Simulation summary

| compound | system | functional | remark | Ea relative to separately adsorbed reactants [eV] |
|---|---|---|---|---|
| the reaction Ir(EtCp)(cod)* + H* → Ir(cod)* + EtCpH* on Si-terminated IrSi(011) (axes b < a < c) | EtCpH: 1-ethylcyclopentadiene, cod: 1,5-cyclooctadiene | r²SCAN+rVV10//rev-vdW-DF2 | the same calculation in rev-vdW-DF2 missed its lab check; the path may rise further; the barrier may be far too high, as the path may not begin at the reactant's lowest pose; only an estimate, as no saddle converged | 1.98 |